| formula | theory | normal stiffness [GPa/nm] | interlayer shear stiffness [GPa/nm] | interlayer gap d_gap (nucleus to nucleus) [angstrom] |
|---|---|---|---|---|
| bilayer SnBi2Te4 | r²SCAN+rVV10 | 30.1 | 17.1 | 2.94 |